| Formula | Symmetry | Case | Theory | Remark | Result |
|---|---|---|---|---|---|
| Ga4Te2SeS | - | sheet | HSE06@PBE | doubtful | electron affinity (EA) 3.7 eV |
| GeSiO4 | Cmmm, no. 65 | under uniaxial strain of +0.75% in the [100] direction | mBJ | - | theoretical band-gap energy 4.7 eV |
| FeMnPBr | - | isolated sheet | LDA (VWN) | - | near-Fermi-level density of states (DOS, window half-width ≈ 0.2 eV) 0.688 states/eV per atom; spin polarisation of the electronic states near the Fermi level 47.68 %; highest spin moment of any atom 2.290 μ_B |
| Ag2ZnIn2S5 | P3m1 | - | DFT (LDA) | - | near-Fermi-level density of states (DOS, window half-width ≈ 0.4 eV) 0.310 states/eV per atom |
| RhCo4Ni | Cm | +3% biaxial strain in the (001) plane, other dimensions held | DFT-PBE | - | net magnetic moment μ 1.4 μ_B/atom |
| NbTiSr2O6 | P4/mmm, no. 123 | - | DFT-r2SCAN | doubtful: it includes the strain energy of another functional's geometry | formation energy per atom -3.3 eV atom⁻¹ |
| MnCoIn | F-43m | - | DFT-PBEsol | - | volume 17 Å3/atom |
| TiZrLaKO6 | P2/m, no. 10 | - | MACE-MPA-0 (machine-learned potential) | - | incompressibility 159 GPa |